Calculated properties

According to r²SCAN, Cu$_{2}$Ni$_{3}$La (P6/mmm) (remark: metallic, and in good metals electrons carry most of the heat) has an electronic thermal conductivity by Wiedemann Franz at 300 K of 41 W/(m K), a bulk over shear modulus of 2.47, a longitudinal sound speed of 4.97 km/s, a transverse sound speed of 2.55 km/s, a mean sound speed of 2.86 km/s, a Debye temperature of 349 K and a minimum lattice thermal conductivity of 0.94 W/(m K). In the lab, it shows a Debye temperature of 349.3 K (Haucke compound, polycrystal, calorimetric, low-temperature calorimetry).

At the r²SCAN level, Sn$_{2}$Ca$_{6}$O (P$\bar{3}$m1) shows a volume of 26 Å³ per atom.

At the r²SCAN level, SnCoSc$_{3}$ (P6$_{3}$/mmc) shows an interband ε2 (0.5 eV) of 46, an interband ε2 (0.75 eV) of 31, an interband ε2 (1 eV) of 27, an interband ε2 (1.25 eV) of 20, an interband ε2 (1.5 eV) of 21 and an interband ε2 (2 eV) of 22.

According to r2SCAN+rVV10, AuAgCs$_{2}$Cl$_{6}$ (Fm$\bar{3}$m) has an interband ε2 (3 eV) of 0.47 and an interband ε2 (5 eV) of 1.8.

At the r2SCAN+SOC level, MnSbS2 (R-3m) shows a magnetic anisotropy constant of 0.39 MJ/m³, a magnetic anisotropy energy of 0.21 meV per magnetic atom, a magnetic anisotropy field of 1.8 T, a magnetic hardness parameter of 1.29, a bound on the energy product of 59 kJ/m³ and a spin magnetisation of 0.55 T.

According to r²SCAN, AgZnGa4 (P2/c) has an interband ε2 (3 eV) of 12 and an interband ε2 (5 eV) of 2.5.

According to r²SCAN, Ir$_{2}$CoScB$_{2}$ (Cmmm) has an elastic constant (C11) of 480 GPa, an elastic constant (C12) of 131 GPa, an elastic constant (C13) of 187 GPa, an elastic constant (C22) of 426 GPa, an elastic constant (C23) of 208 GPa and an elastic constant (C33) of 410 GPa.

At the r2SCAN+rVV10 level, (C$_{2}$H$_{10}$N$_{2}$)(C$_{4}$H$_{2}$O$_{4}$) (P$\bar{1}$) shows a formation energy of -0.5 eV per atom.

According to r²SCAN, Ni$_{3}$NbSi$_{2}$ (C2/m) has a unscreened plasma energy of free electrons of 1.93 eV, a least unscreened plasma energy over polarisations of 1.70 eV, a lowest plasmon of 20.16 eV, a sunlight absorbed by an opaque piece of 47 %, a daylight through a 10 nm film of 23 % and a width of hyperbolic range of 0.00 eV.

At the r²SCAN level, GaIrCoFe (F$\bar{4}$3m) shows a reflectance (450 nm) of 52 %, a reflectance (550 nm) of 61 %, a reflectance (633 nm) of 56 % and a reflectance (650 nm) of 55 %.

At the r²SCAN level, HfZr2Sb2 (P4/mbm) shows a resistivity times mean free path along worst axis of 33.0 ×10⁻¹⁶ Ω m².

At the r²SCAN level, BaSrCa2Au (P4/mmm) shows a resistivity times mean free path along worst axis of 29.0 ×10⁻¹⁶ Ω m² and a spin polarisation of current of 6 %.